CaNiSn in P4/nmm, uniaxial strain ∥ [001]: -1% by GGA-PBEsol → DOS within ~0.2 eV of EF 0.720 states/eV per atom, strain energy per atom 0.624 meV atom⁻¹, tension-positive uniaxial stress -0.824 GPa